compound & system & method & remark & Ga 1s binding energy shift in the initial-state approximation, relative to the Ga mean in the pristine film [eV] \\
\hline
amorphous InGaZnO4 & Ga atom (neighbours O at 1.89, 1.91, 1.96, 1.98 and 2.13 Å; nearest metal Ga at 3.14 Å), defect-free, quenched sample 5 & r²SCAN & not checked against measurements; a learned potential made the glass & 0.43 \\